Calculated properties

| Formula | Symmetry | System | Theory | ΔHf [eV atom⁻¹] |
|---|---|---|---|---|
| B6 H2 Li1 Nb2 | #38 | spin-paired calculation | r2SCAN meta-GGA | -0.5 |
| ScMgMnCo3 | R3m | - | r2SCAN meta-GGA | -0.2 |